DFT results

PBE predicts that Tm6Hf3V4Pt intermetallic (P63/mmc, #194) has a formation energy per atom of 0.03 eV atom⁻¹.